Simulation summary

1. a-HfO₂ (6.7 OH/nm²), reaction [C5H7O2]* + Hf(NMe2)4 → NMe2* + [C5H7O2]Hf(NMe2)3* (Hf(NMe2)4 = tetrakis(dimethylamido)hafnium) at a full inhibitor layer of acetylacetone (enol) (bound by Hacac + OH* → C5H7O2* + H2O; 3.3 per nm²), less one molecule per cell,, supercell area of 1.19 nm²: HSE06-D3(BJ)//r²SCAN+rVV10 (remark: not checked against measurements; from a constrained structure, not a true saddle; one patch of a glass that a learned potential made; the constraint may raise the top) saddle-point energy relative to the isolated reactants 1.22 eV, reaction barrier from the adsorbed state 2.04 eV
2. SiO₂(101) surface (α-cristobalite) bearing 4.9 OH/nm² as single silanols, reaction O-InMe2* + O3 → O-InMe(CH2-OOOH)* (oxidant's insertion; following O-H* + InMe3 → O-InMe2* + CH4; the grafted In is bonded to one O and one OH of the surface), surface supercell of 1.63 nm²: HSE06-D3(BJ)//r²SCAN+rVV10 (remark: not checked against measurements; one determinant describes ozone poorly) energy of the transition state above the separated reactants 0.57 eV, activation energy for the back reaction 2.56 eV
3. amorphous Si3N4 with 4.3 NH2 and 4.3 NH per nm², reaction N-H* + HfCp2Cl2 → N-Hf(C5H5)Cl2* + CpH (HfCp2Cl2 = dichlorobis(cyclopentadienyl)hafnium), 1.16 nm² cell: rev-vdW-DF2//r²SCAN+rVV10 (remark: r2SCAN+rVV10 missed its lab check on barriers; a higher saddle may lie on the way; its edge-sharing tetrahedra may be unusually reactive; one patch of a glass that a learned potential made; the slab has a lower form) saddle-point energy relative to the isolated reactants 0.85 eV
4. bare W(110) surface, reaction Ru(EtCp)2 → Ru(EtCp)* + EtCp* (Ru(EtCp)2 = bis(ethylcyclopentadienyl)ruthenium) at a full inhibitor layer of 3-hexyne (bound by hexyne → C6H9* + ½ H2; 3.4 per nm²), supercell area of 1.48 nm²: optB88-vdW//r²SCAN+rVV10 (remark: not checked against measurements; from a constrained structure, not a true saddle; its electronic state is in doubt) saddle-point energy relative to the isolated reactants 8.14 eV, reaction barrier from the adsorbed state 9.10 eV, change in transition-state energy on inhibition, inhibited minus uninhibited, most favourable site on each surface 10.90 eV
5. bare Mo(110) surface, reaction MoCp2H2 → MoH(C5H5)2* + H* (MoCp2H2 = bis(cyclopentadienyl)dihydridomolybdenum) at a full inhibitor layer of acetic acid (bound by AcOH → C2H3O* + O* + ½ H2; 3.9 per nm²), supercell area of 1.54 nm²: rev-vdW-DF2//r²SCAN+rVV10 (remark: not checked against measurements; a higher saddle may lie on the way; a spectator ligand has slipped on or left its metal) saddle-point energy relative to the isolated reactants 0.17 eV, reaction barrier from the adsorbed state 0.14 eV, change in transition-state energy on inhibition, inhibited minus uninhibited, most favourable site on each surface 3.08 eV
6. bare TiN(100), reaction MoOF4 → MoOF3* + F* at a full inhibitor layer of acetic acid (bound by AcOH → C2H3O2* + ½ H2; 5.6 per nm²), less one molecule per cell,, 1.78 nm² cell: rev-vdW-DF2//r²SCAN+rVV10 (remark: not checked against measurements) saddle-point energy relative to the isolated reactants -2.10 eV, reaction barrier from the adsorbed state 0.68 eV, change in transition-state energy on inhibition, inhibited minus uninhibited, most favourable site on each surface 1.15 eV, energy of the adsorbed products relative to the separated reactants -2.16 eV
7. bare Ru(0001) surface, reaction Ru(EtCp)(dmpd) → C14H19Ru* + H* (by C-H scission; Ru(EtCp)(dmpd) = (2,4-dimethylpentadienyl)(ethylcyclopentadienyl)ruthenium) at a full inhibitor layer of acetic acid (bound by AcOH → C2H3O2* + ½ H2; 7.6 per nm²), less one molecule per cell,, supercell area of 1.57 nm²: rev-vdW-DF2//r²SCAN+rVV10 (remark: not checked against measurements) saddle-point energy relative to the isolated reactants 1.41 eV, reaction barrier from the adsorbed state 1.87 eV, change in transition-state energy on inhibition, inhibited minus uninhibited, most favourable site on each surface 2.57 eV
8. bare Cu(111), reaction [C6H4S]H* + RuO4 → [C6H4S]ORuO2(OH)* at a full inhibitor layer of benzenethiol (bound by PhSH → C6H5S* + ½ H2; 5.4 per nm²), 1.48 nm² cell: optB88-vdW//r²SCAN+rVV10 (remark: not checked against measurements) saddle-point energy relative to the isolated reactants 0.00 eV, energy of the adsorbed products relative to the separated reactants -1.50 eV